Simulation summary

* fluorite-type nickel disilicide: r²SCAN formation energy -0.34 eV per atom [measured: formation enthalpy -0.303 eV/atom]